Simulation summary

Compound & System & Method & Remark & log10(r_net / s⁻¹) per site at 150 °C, competing reactions neglected & log10(r_net / s⁻¹) per site at 250 °C, competing reactions neglected & log10(r_net / s⁻¹) per site at 350 °C, competing reactions neglected & log10(r_net / s⁻¹) per site at 450 °C, competing reactions neglected \\
\hline
a-Si3N4 with 4.3 NH2/nm² and 4.3 NH/nm² & reaction N-H* + SiCl4 → N-SiCl3* + HCl, surface cell area 1.16 nm², p = 10 Pa & transition-state theory on HSE06-D3(BJ)//r²SCAN+rVV10 & r2SCAN+rVV10 missed its lab check on sticking probabilities; includes a surface proton's move; its edge-sharing tetrahedra may be unusually reactive; one patch of a glass that a learned potential made; the adsorbed by-product has given its proton to another atom; the slab has a lower form & 4.0 & 4.2 & 3.9 & 3.5 \\